Computed values

Crystal & System & Theory & Effective coordination of Lu atoms & Mean bond length around Lu [Å] \\
\hline
tetragonal (P42/nmc) phase of ZrO$_{2}$ doped with Lu on 6.25% of cation sites, with 1.56% of the O sites vacant for charge compensation & in-plane lattice fixed to the polar phase's (111) plane at +2% biaxial strain, most stable orientation of this phase, one Zr$_{30}$Lu$_{2}$O$_{63}$ special quasirandom structure & r²SCAN+rVV10 & 7.4 & 2.291 \\